| formula | symmetry | functional | result |
|---|---|---|---|
| orthorhombic TlF | Pbcm | HSE06 with spin-orbit coupling where it matters, at 300 K | m*_DOS,h (HSE06) 11.77 m0 |
| WTiO4 | Cmmm, No. 65 | r²SCAN+U | volume per atom 11.1 Å³ per atom |
| ordered Mg0.5Cd0.5I2 (2 1 3) | I-4, No. 82 | r²SCAN+rVV10 | surface energy per unit area 0.27 J m⁻² |
| RaZrO3 | Pm-3m | G0W0 with spin-orbit coupling | calculated band gap 5.08 eV |
| Al2InAuPd2Ti3Li2 | P3m1, No. 156 | B3LYP | calculated band gap 0.00 eV |
| Hf2Ti4Os5Hg | P4/mmm | r2SCAN | r2SCAN square-wire resistivity ρ (w = 8 nm, T = 300 K) 40.1 μΩ-cm |
| CoIrSe3 | P21/c | r²SCAN+rVV10 | modulus of elasticity in shear 84 GPa; Young's modulus E 209 GPa |
| SiB4P3 | P-43m, No. 215 | r2SCAN | volume per atom 11.9 Å³ per atom |
| SnPdNa2 | F-43m, No. 216 | r2SCAN | magnetic moment per atom 0.00 Bohr magnetons per atom |
| HfTiO4 | P2/c | r²SCAN with the gap of HSE06, with independent particles | extinction coefficient k of the film at 365 nm 0.00; n (film, λ = 365 nm) 2.38 |
| Ta2Sc2C3N | R-3m, No. 166 | r2SCAN | ρ 9.09 g/cm3; energy relative to the most stable decomposition products 22 meV per atom; cohesive energy Ec 7.60 eV per atom; density of states at the Fermi energy 0.20 per eV per atom |
| SnAgCu3P10 | R3m, No. 160 | HSE06 | enthalpy of formation -0.13 eV per atom |